Simulation summary

binary-encounter-Bethe (BEB) theory on Hartree-Fock orbitals with an ωB97M-V threshold gives gaseous AsMe2 (name: dimethylarsenic) (remark: not checked against measurements) a total electron impact ionisation cross-section at 50 eV of 9.93 Å², a total electron impact ionisation cross-section at 70 eV of 10.2 Å², a total electron impact ionisation cross-section at 100 eV of 9.58 Å², a total electron impact ionisation cross-section at 200 eV of 7.27 Å², a total electron impact ionisation cross-section at 500 eV of 4.12 Å² and a total electron impact ionisation cross-section at 1000 eV of 2.46 Å².
binary-encounter-Bethe (BEB) theory on Hartree-Fock orbitals with an ωB97M-V threshold predicts that gaseous NbO(OH)2 (name: dihydroxooxoniobium) (remark: not checked against measurements; Hartree-Fock's electronic state may differ from DFT's) has a total electron impact ionisation cross-section at 50 eV of 7.85 Å², a total electron impact ionisation cross-section at 70 eV of 8.74 Å², a total electron impact ionisation cross-section at 100 eV of 8.93 Å², a total electron impact ionisation cross-section at 200 eV of 7.64 Å², a total electron impact ionisation cross-section at 500 eV of 4.77 Å² and a total electron impact ionisation cross-section at 1000 eV of 2.97 Å².
binary-encounter-Bethe (BEB) theory on Hartree-Fock orbitals with an ωB97M-V threshold gives gaseous Zn(NEtMe) (name: (ethylmethylamido)zinc) (remark: not checked against measurements) a total electron impact ionisation cross-section at 50 eV of 12.8 Å², a total electron impact ionisation cross-section at 70 eV of 13.5 Å², a total electron impact ionisation cross-section at 100 eV of 13.2 Å², a total electron impact ionisation cross-section at 200 eV of 10.8 Å², a total electron impact ionisation cross-section at 500 eV of 6.61 Å² and a total electron impact ionisation cross-section at 1000 eV of 4.12 Å².
binary-encounter-Bethe (BEB) theory on Hartree-Fock orbitals with an ωB97M-V threshold gives gaseous CrMe2 (name: dimethylchromium) (remark: not checked against measurements; its ionization threshold is unsure; Hartree-Fock's electronic state may differ from DFT's) a total electron impact ionisation cross-section at 50 eV of 9.77 Å², a total electron impact ionisation cross-section at 70 eV of 10.2 Å², a total electron impact ionisation cross-section at 100 eV of 9.99 Å², a total electron impact ionisation cross-section at 200 eV of 8.07 Å², a total electron impact ionisation cross-section at 500 eV of 4.85 Å² and a total electron impact ionisation cross-section at 1000 eV of 2.97 Å².
binary-encounter-Bethe (BEB) theory on Hartree-Fock orbitals with an ωB97M-V threshold gives gaseous InMe(iBu) (name: isobutyl(methyl)indium) (remark: not checked against measurements) a total electron impact ionisation cross-section at 50 eV of 17.4 Å², a total electron impact ionisation cross-section at 70 eV of 18.3 Å², a total electron impact ionisation cross-section at 100 eV of 17.7 Å², a total electron impact ionisation cross-section at 200 eV of 14.1 Å², a total electron impact ionisation cross-section at 500 eV of 8.33 Å² and a total electron impact ionisation cross-section at 1000 eV of 5.08 Å².
binary-encounter-Bethe (BEB) theory on Hartree-Fock orbitals with an ωB97M-V threshold predicts that gaseous Bi(vinyl)2 (name: divinylbismuth) (remark: not checked against measurements) has a total electron impact ionisation cross-section at 50 eV of 14.4 Å², a total electron impact ionisation cross-section at 70 eV of 14.6 Å², a total electron impact ionisation cross-section at 100 eV of 13.8 Å², a total electron impact ionisation cross-section at 200 eV of 10.5 Å², a total electron impact ionisation cross-section at 500 eV of 5.94 Å² and a total electron impact ionisation cross-section at 1000 eV of 3.55 Å².
binary-encounter-Bethe (BEB) theory on Hartree-Fock orbitals with an ωB97M-V threshold gives gaseous Sc(SH)2 (name: bis(sulfanyl)scandium) (remark: not checked against measurements; Hartree-Fock's electronic state may differ from DFT's) a total electron impact ionisation cross-section at 50 eV of 12.3 Å², a total electron impact ionisation cross-section at 70 eV of 12.3 Å², a total electron impact ionisation cross-section at 100 eV of 11.5 Å², a total electron impact ionisation cross-section at 200 eV of 8.61 Å², a total electron impact ionisation cross-section at 500 eV of 4.86 Å² and a total electron impact ionisation cross-section at 1000 eV of 2.90 Å².
binary-encounter-Bethe (BEB) theory on Hartree-Fock orbitals with an ωB97M-V threshold predicts that gaseous Sn(iPr) (name: isopropyltin) (remark: not checked against measurements) has a total electron impact ionisation cross-section at 50 eV of 13.0 Å², a total electron impact ionisation cross-section at 70 eV of 13.1 Å², a total electron impact ionisation cross-section at 100 eV of 12.3 Å², a total electron impact ionisation cross-section at 200 eV of 9.21 Å², a total electron impact ionisation cross-section at 500 eV of 5.19 Å² and a total electron impact ionisation cross-section at 1000 eV of 3.09 Å².
binary-encounter-Bethe (BEB) theory on Hartree-Fock orbitals with an ωB97M-V threshold predicts that gaseous SnH2(NH3) (name: amminedihydridotin) (remark: not checked against measurements) has a total electron impact ionisation cross-section at 50 eV of 8.91 Å², a total electron impact ionisation cross-section at 70 eV of 8.73 Å², a total electron impact ionisation cross-section at 100 eV of 8.00 Å², a total electron impact ionisation cross-section at 200 eV of 5.86 Å², a total electron impact ionisation cross-section at 500 eV of 3.25 Å² and a total electron impact ionisation cross-section at 1000 eV of 1.93 Å².
binary-encounter-Bethe (BEB) theory on Hartree-Fock orbitals with an ωB97M-V threshold gives gaseous Mo(CO)(N2) (name: carbonyl(dinitrogen)molybdenum) (remark: not checked against measurements; Hartree-Fock's electronic state may differ from DFT's; a ground state's spin is unsure) a total electron impact ionisation cross-section at 50 eV of 10.3 Å², a total electron impact ionisation cross-section at 70 eV of 11.0 Å², a total electron impact ionisation cross-section at 100 eV of 10.9 Å², a total electron impact ionisation cross-section at 200 eV of 8.96 Å², a total electron impact ionisation cross-section at 500 eV of 5.44 Å² and a total electron impact ionisation cross-section at 1000 eV of 3.34 Å².
binary-encounter-Bethe (BEB) theory on Hartree-Fock orbitals with an ωB97M-V threshold predicts that gaseous HfCpMe (name: (cyclopentadienyl)(methyl)hafnium) (remark: not checked against measurements; Hartree-Fock's electronic state may differ from DFT's; spin-contaminated) has a total electron impact ionisation cross-section at 50 eV of 19.2 Å², a total electron impact ionisation cross-section at 70 eV of 19.7 Å², a total electron impact ionisation cross-section at 100 eV of 18.8 Å², a total electron impact ionisation cross-section at 200 eV of 14.5 Å², a total electron impact ionisation cross-section at 500 eV of 8.38 Å² and a total electron impact ionisation cross-section at 1000 eV of 5.05 Å².
binary-encounter-Bethe (BEB) theory on Hartree-Fock orbitals with an ωB97M-V threshold gives gaseous NbBr4 (name: niobium tetrabromide) (remark: not checked against measurements; its ionization threshold is unsure; Hartree-Fock's electronic state may differ from DFT's) a total electron impact ionisation cross-section at 50 eV of 18.4 Å², a total electron impact ionisation cross-section at 70 eV of 18.8 Å², a total electron impact ionisation cross-section at 100 eV of 17.8 Å², a total electron impact ionisation cross-section at 200 eV of 13.5 Å², a total electron impact ionisation cross-section at 500 eV of 7.69 Å² and a total electron impact ionisation cross-section at 1000 eV of 4.60 Å².